Computed values

LaNiCuGa (R3m)
functional: HSE12s
calculated band gap: 0.00 eV

GaNiV (P-6m2, no. 187)
functional: MS-PBEl
density of states within about 0.2 eV of the Fermi level: 0.956 states/eV per atom
mean Fermi velocity: 1.767 10⁵ m/s

ordered In0.5Ga0.25Al0.25Te(1 0 0) (I-42m, no. 121), 4.1 Å thick film
functional: HSE
surface energy: 0.18 J/m2

MnAl12 (Im-3)
functional: rSCAN
density of states within about 0.4 eV of the Fermi level: 0.275 states/eV per atom

Y3Pd2Al7 (R-3m), Si substituting for Al (6-fold site), 14.3% Si
functional: r2SCAN+D3(BJ)
remark: doubtful: the average over energy may be far from the value at the Fermi level itself, and can even change the other way
density of states within about 0.4 eV of the Fermi level: 0.400 states/eV per atom

Pb7S2Te5 (P-1), In substituting for Pb (next to 3 S and 3 Te), 1 in 14
functional: GGA-PBEsol
substitution energy: 0.51 eV

Ta2Ru3Si2 (R3m), Ni substituting for Ru (site 1 of 3), 1 in 12
functional: r²SCAN
lattice constant a: 4.219 Å
lattice constant c: 20.64 Å
mean distance from the doped site to its 11 nearest neighbours: 2.678 Å
change in volume per atom: -0.954 %

Ge3BiGaTe6 (Cm), neutral Te vacancy (site 2 of 6), 33-atom cell, from the pure elements
functional: r2SCAN+rVV10
formation energy: 1.25 eV

Na2O2Sr(11-20) (P-3m1, no. 164), 11.2 Å thick film
functional: r2SCAN+D3(BJ)-ATM
ionization energy: 3.68 eV

ordered Hg0.5Zn0.5Se (I-42d, no. 122), In_Zn defect, sublattice concentration 1/8
functional: PET-MAD-S 1.6 (machine-learned potential)
substitution energy: 0.25 eV

gadolinium orthovanadate (GdVO4) (I41/amd, no. 141), Si_O defect, 4.17% Si substitution
functional: DD-RSH-CAM
calculated gap between filled and empty levels: 2.068 eV
net spin moment of the cell: 44 μB
largest spin moment on one atom: 6.992 μB

Au7GaSn2Sb2 (I4/mmm), neutral Ga-on-Sb antisite, 24-atom cell
functional: r²SCAN
density of states within about 0.4 eV of the Fermi level: 0.400 states/eV per atom

ScZr8, (001) thin film, thickness ≈ 9 Å, Lu substituted for the outermost Sc
functional: GGA-PBEsol
mean distance to the nearest neighbour: 3.003 Å
height between the outermost atoms: 7.086 Å
distance from a replaced site to the nearest atom of the rest of the film: 3.201 Å

Ta3NbO10 (Pm)
functional: GGA-PBEsol
volume: 17.4 Å³/atom

BaPtZn3(0 1 0) (Cmc21, no. 36), 6.0 Å thick film
functional: HISS
density of states within about 0.2 eV of the Fermi level: 0.520 states/eV per atom

Mg2LaPd (Cmcm), (001) surface, 12.4 Å film
functional: GGA-PBEsol
density of states within about 0.2 eV of the Fermi level: 0.511 states/eV per atom

thortveitite-type indium digermanate (C2/m, no. 12), Rh_Ge defect, sublattice concentration 1/8
functional: GGA-PBEsol
net spin moment of the cell: 1 μB
largest spin moment on one atom: 0.482 μB

AlIrMgZr(1 1 0) (F-43m, no. 216), 9.0 Å thick film
functional: r²SCAN
mean distance to the nearest neighbour: 2.614 Å
distance between the film's outermost nuclei: 9.184 Å
shortest distance between two atoms: 2.514 Å

Ca2Mg4Zn(0001) (R-3m, no. 166), 14.8 Å thick film
functional: HSEsol
work function: 3.82 eV

ordered Sn0.5GeSi1.5C (Cm, no. 8)
functional: r²SCAN
mean distance from Ge to its 4 nearest neighbours: 2.183 Å
mean distance from Sn to its 4 nearest neighbours: 2.419 Å

NbRh (P4/mmm), (101) surface, 9.1 Å film
functional: r2SCAN+D3(BJ)
work function: 4.57 eV

ScAlTa2O8 (Cmmm), (100) surface, 9.7 Å film
functional: SOGGA
remark: doubtful: it includes the strain energy of another functional's geometry
surface energy: 2.39 J/m2

BaIr4Si4 (I4/m, no. 87)
functional: HSE
calculated band gap: 0.00 eV

BiNbZr2 (P4/mmm, no. 123)
functional: GGA-PBEsol
formation energy: -0.24 eV/atom